Calculated properties

two-atom system of uncharged B and Ti in free space, for the lowest-energy unrestricted determinant found
functional: scalar-relativistic r2SCAN
mean-square total spin ⟨S²⟩ at a distance of 0.1 Å: 3.75
mean-square total spin ⟨S²⟩ at a distance of 0.125 Å: 3.75
mean-square total spin ⟨S²⟩ at a distance of 0.15 Å: 3.75
mean-square total spin ⟨S²⟩ at a distance of 0.2 Å: 3.75
mean-square total spin ⟨S²⟩ at a distance of 0.25 Å: 0.75
mean-square total spin ⟨S²⟩ at a distance of 0.3 Å: 0.75

gaseous cyclopentanone
functional: CCSD(T)//ωB97X-D3(BJ)
vertical ionization potential: 9.42 eV
adiabatic ionization energy (AIE): 9.25 eV

two-atom system of uncharged Rb and Os in free space, most stable electronic state found, E = 0 for the dissociated atoms
functional: scalar-relativistic PBE0
remark: not checked against measurements
interatomic potential at 0.35 Å: 9539.2 eV
interatomic potential at 0.4 Å: 6558.0 eV
interatomic potential at 0.45 Å: 4621.0 eV
interatomic potential at 0.5 Å: 3283.5 eV
interatomic potential at 0.6 Å: 1728.6 eV
interatomic potential at 0.7 Å: 987.2 eV

bare Mo(110) slab, HfCl4 adsorbed on a full inhibitor layer of butanethiol (bound by BuSH → C4H9S* + ½ H2; 5.9 per nm²), in-plane cell area 1.54 nm²
functional: r2SCAN+rVV10
remark: not checked against measurements
adsorption energy for molecular (undissociated) adsorption, negative if favorable: -0.35 eV

bare W(110) slab, bis(cyclopentadienyl)dimethylhafnium adsorbed on a full inhibitor layer of butylphosphonic acid (bound by BuPO3H2 → PC4H10O3* + ½ H2; 5.4 per nm²), in-plane cell area 1.48 nm²
functional: transition-state theory on r2SCAN+rVV10
remark: not checked against measurements; with estimated vibrations
Arrhenius E_des for intact molecular desorption at 250 °C: 0.50 eV
log₁₀ of the Arrhenius prefactor for desorption of the intact molecule, in s⁻¹, at 250 °C: 17.8
log10[k_des,mol (s⁻¹)] at 150 °C: 11.9
log10[k_des,mol (s⁻¹)] at 250 °C: 13.0

pristine NiAl (110) facet, C atom (bonded to 2 H, C and S) of intact adsorbed BuSH, adsorbate coverage of 1.08 per nm²
functional: r2SCAN ΔSCF on r2SCAN+rVV10 geometries
remark: its lab check passed, but had no case like this
C 1s binding energy (referenced to the Fermi level, calibrated to one measured line): 285.24 eV

phosphosilicate glass with one P to eight Si (modelled as Si32P4O74), reaction P=O + HF → P(F)-OH of one molecule with one P=O bond, at one 1.45 Å bond picked as typical, with the attacked P bonded to O at 1.45, O at 1.57, O at 1.57 and O at 1.58 Å, and the double bond's O to 1 P
functional: r2SCAN+rVV10
remark: this method missed its lab check on reaction energies; the glass is a bond-switching model
reaction free energy (25 °C, 1 bar of each gas): 0.54 eV
reaction free energy (400 °C, 1 bar of each gas): 1.13 eV
reaction free energy (900 °C, 1 bar of each gas): 1.88 eV

wz-AlN:Li,Ti with 4.17% Li and 8.33% Ti as percentages of all cation sites, zero stress, one Al42Ti4Li2N48 special quasirandom structure (SQS)
functional: r2SCAN+rVV10
effective coordination of Al atoms: 4.0
mean bond distance of Al to its bonded neighbours: 1.889 angstrom
effective coordination of Ti atoms: 4.0
mean bond distance of Ti to its bonded neighbours: 1.916 angstrom
effective coordination of Li atoms: 3.9
mean bond distance of Li to its bonded neighbours: 2.017 angstrom

amorphous In-Ga-Zn oxide (In:Ga:Zn = 1:1:2), In atom (neighbours O at 2.13, 2.14, 2.16, 2.19, 2.25 and 2.39 Å; nearest metal In at 2.98 Å; 5.56 Å from the defect) at an O vacancy holding one H (charge 0; as H on metal; the missing O was bonded to 1 In and 2 Zn; nearest metals Zn at 1.8 Å, Zn at 2.2 Å, Zn at 2.8 Å, In at 3.0 Å and Zn at 3.3 Å)
functional: LAK on r2SCAN geometries
remark: not checked against measurements; a learned potential made the glass; it may ionize in a larger cell; the isotropic part lacks core polarization; this form is never the stable one in HSE06
Fermi contact term for ¹¹⁵In: 167 MHz
weakest principal hyperfine coupling to the indium-115 nucleus: 163 MHz
¹¹⁵In A-tensor principal value (middle by absolute value): 163 MHz
principal ¹¹⁵In hyperfine coupling constant of greatest magnitude: 173 MHz

amorphous TiO2 with 4.1 OH per nm², reaction MoO2(acac)2 → MoO2(acac)* + acac* (MoO2(acac)2 = bis(acetylacetonato)dioxomolybdenum), 1.46 nm² cell
functional: ωB97M-V//r2SCAN+rVV10
remark: r2SCAN+rVV10 missed its lab check on barriers; a higher saddle may lie on the way; a lower, reacted state exists; an unconfirmed saddle; one patch of a glass that a learned potential made
reaction barrier from the adsorbed state: 0.76 eV

gas-phase dissociation SiH2(OEt) → SiH2 + OEt
functional: ωB97M-V//ωB97X-D3(BJ)
remark: not checked against measurements; a structure keeps a stray imaginary mode
bond cleavage energy at 0 K: 3.54 eV

BaPtSn3 (I4mm), r²SCAN geometry
functional: GGA-PBEsol
mean Fermi velocity v_F: 7.54 ×10⁵ m/s

Mo3Al (Pm-3n), oxygen trapped by the aluminum vacancy, vacancy creation plus O insertion beside 4 Mo, H2O dissociating to supply O and give off H2, removed Al at the pure element's chemical potential
functional: r²SCAN
remark: not checked against measurements
heat of solution without zero-point correction: 4.52 eV
ZPE-corrected solution energy: 4.29 eV

two-atom system of uncharged P and V in free space, most stable electronic state found, E = 0 for the dissociated atoms
functional: scalar-relativistic Hartree-Fock
remark: not checked against measurements
interatomic potential at 1.6 Å: 6.512 eV
interatomic potential at 1.8 Å: 2.616 eV
interatomic potential at 2 Å: 0.727 eV

EtSH adsorbed on bare α-Al2O3(0001), molecular adsorption, coverage 0.73 nm⁻²
functional: rev-vdW-DF2//r2SCAN+rVV10
remark: not checked against measurements
electronic adsorption energy ΔE_ads, exothermic negative: -1.29 eV

gaseous SnMe3(CF3)⁺, doublet, cation of: trimethyl(trifluoromethyl)tin
functional: ωB97X-D3(BJ)
zero-point energy: 3.328 eV

dissociative attachment of a free electron to CH2SH (gas phase, products HSCH⁻ and H), parent molecule: sulfanylmethyl radical
functional: CCSD(T)//ωB97X-D3(BJ)
remark: not checked against measurements
thermochemical onset at 0 K: 3.29 eV

B-doped wurtzite AlN with B on 4.17% of cation sites, (0001) film, in-plane biaxial strain -3%, a single quasi-random Al46B2N48 configuration
functional: r2SCAN+rVV10
remark: not checked against measurements
unit-cell parameter a: 2.990 angstrom
unit-cell parameter c: 5.018 angstrom

O interstitial in a TiN(001)-electroded amorphous Al2O3 stack with 5.2 extra O atoms per nm² of area, interface 2, 9.0 Å from the electrode's outer plane, in the amorphous Al2O3 film, 8.6×10¹³ /cm²
functional: HSE
remark: one site in one model
defect charge state q at the Fermi level of the electrode: -2 e
electron transfer to the electrode from the defect (QTAIM/Bader), number of electrons: -0.64
shortest interatomic distance from the O atom to a bonded neighbor, Al: 1.73 angstrom
oxygen Bader charge: -1.70 e

clean (110) surface of tungsten in comparison with amorphous SiO2 bearing 4.1 OH per square nanometer, initial uptake of tetrakis(dimethylamido)zirconium with no inhibitor, at 10 Pa precursor
functional: transition-state theory on optB88-vdW//r2SCAN+rVV10 (no better than guessing on published processes)
remark: r2SCAN+rVV10 missed its lab check on sticking probabilities; first steps on ideal surfaces, not a film's selectivity; one patch of a glass that a learned potential made; the slab has a lower form; this approach missed its lab check on selectivity; uptake on SiO2 may be too high; uptake on W(110) may be too high
log10(R_W(110)/R_SiO2) for uptake at 150 °C: 0.0
log10(R_W(110)/R_SiO2) for uptake at 250 °C: 0.0
log10(R_W(110)/R_SiO2) for uptake at 350 °C: 0.0

Ga dangling bond (backed by three N) with added H near the interface of Al2O3 on Al0.25Ga0.75N(0001), Ga-face Al0.25Ga0.75N(0001)/Al2O3, interface no. 1, 0.8 Å on the Al0.25Ga0.75N side
functional: HISS
remark: one site in one model; a lower structure may be missing; the passivant doesn't stay bonded at the defect; the defect moves or rebonds away from this site; the same calculation in HSE06 missed its lab check
E(+2/0) − E_V, with E_V of Al0.25Ga0.75N: 1.92 eV

amorphous HfO2 with 6.7 OH per nm², F atom (bonded to B; accepting an H bond from O; one of 2 alike) of intact adsorbed BF3, coverage 0.84 per nm²
functional: HSE06 ΔSCF on r2SCAN+rVV10 geometries
remark: not checked against measurements; one small patch, and a learned potential made the glass; a bond of the surface opens
ΔE_B(F 1s) relative to B-bonded F in BF3 gas: -3.99 eV

beta-trisilicon tetranitride, oxygen interstitial neighboring a substitutional carbon impurity at the silicon site (O(i)–C(Si)), charge -1, spin 1/2, about C1 symmetry, nucleus: N with 3 Si at 1.74 Å, 2.77 Å from the atom with the most spin
functional: HSE
remark: this charge is never the stable one
a_iso(¹⁴N): 4.45 MHz
¹⁴N dipolar HFCC A_dip (A∥ = A_iso + 2A_dip): 3.08 MHz
¹⁴N NQCC: -2.07 MHz
EFG asymmetry parameter η: 0.12
N↑ − N↓ in the atom's Voronoi cell: 0.051 electrons
s-orbital spin population in the atom's PAW sphere: 0.002 electrons

gas-phase dissociation BMeCl2 → BCl2 + CH3
functional: B2GP-PLYP-D3(BJ)//ωB97X-D3(BJ)
remark: not checked against measurements
bond cleavage energy at 0 K: 4.44 eV